Calculated properties

With transition-state theory on r2SCAN+rVV10, we obtain for the reaction O-H* + MoCl5 → O-MoCl4* + HCl at a full inhibitor layer of 1,3-diisopropylimidazol-2-ylidene (bound by IiPr → IiPr*; 0.9 per nm²) on a-Al2O3 with a surface OH coverage of 7.2 per nm² (in-plane cell area 1.11 nm², pressure of the gas 10 Pa) (remark: not checked against measurements; one patch of a glass that a learned potential made; the slab has a lower form; with estimated vibrations) a base-10 logarithm of the per-site net rate in s⁻¹ at 250 °C, assuming no competing reactions of 4.1, a base-10 logarithm of the per-site net rate in s⁻¹ at 400 °C, assuming no competing reactions of 4.1 and a base-10 logarithm of the per-site net rate in s⁻¹ at 550 °C, assuming no competing reactions of 4.0.
Calculations on the reaction O-H* + RuO4 → O-RuO3(OH)* at a full inhibitor layer of HCOOH (bound by HCOOH + OH* → CHO2* + H2O; 4.1 per nm²), less one molecule per cell, on a-SiO2 with a surface OH coverage of 4.1 per nm² (in-plane cell area 1.45 nm², pressure of the gas 10 Pa) with transition-state theory on r2SCAN+rVV10 (remark: not checked against measurements; one patch of a glass that a learned potential made; the product can fall back, so it assumes a further step that takes 1 s; the slab has a lower form; with estimated vibrations) yield a base-10 logarithm of the per-site net rate in s⁻¹ at 150 °C, assuming no competing reactions of -22.2, a base-10 logarithm of the per-site net rate in s⁻¹ at 250 °C, assuming no competing reactions of -20.3 and a base-10 logarithm of the per-site net rate in s⁻¹ at 350 °C, assuming no competing reactions of -18.9.
Calculations on the reaction O-[C4H12NSi]* + HfCp2Me2 → O-Hf(C5H5)2Me* + [C4H12NSi]Me (HfCp2Me2 = bis(cyclopentadienyl)dimethylhafnium) at a full inhibitor layer of bis(dimethylamino)dimethylsilane (bound by SiMe2(NMe2)2 + H* → SiC4H12N* + C2H7N; 1.7 per nm²) on amorphous HfO2 with 6.7 OH per nm² (1.19 nm² cell, gas at 10 Pa) with transition-state theory on rev-vdW-DF2//r2SCAN+rVV10 (remark: not checked against measurements; a higher saddle may lie on the way; from a constrained structure, not a true saddle; one patch of a glass that a learned potential made; with estimated vibrations) yield a base-10 logarithm of the per-site net rate in s⁻¹ at 150 °C, assuming no competing reactions of -37.4, a base-10 logarithm of the per-site net rate in s⁻¹ at 250 °C, assuming no competing reactions of -30.8 and a base-10 logarithm of the per-site net rate in s⁻¹ at 350 °C, assuming no competing reactions of -26.3.
Calculations on the reaction Ru(dmpd)2 → C14H21Ru* + H* (by C-H scission; Ru(dmpd)2 = bis(2,4-dimethylpentadienyl)ruthenium) at a full inhibitor layer of (dimethylamino)trimethylsilane (bound by SiMe3(NMe2) → SiC5H14N* + ½ H2; 1.9 per nm²), less one molecule per cell, on bare (0001) face of ruthenium (in-plane cell area 1.57 nm², pressure of the gas 10 Pa) with transition-state theory on rev-vdW-DF2//r2SCAN+rVV10 (remark: not checked against measurements; the inhibitors move aside, over an unknown barrier; with estimated vibrations) yield a base-10 logarithm of the per-site net rate in s⁻¹ at 150 °C, assuming no competing reactions of 4.2, a base-10 logarithm of the per-site net rate in s⁻¹ at 250 °C, assuming no competing reactions of 4.1 and a base-10 logarithm of the per-site net rate in s⁻¹ at 350 °C, assuming no competing reactions of 4.1.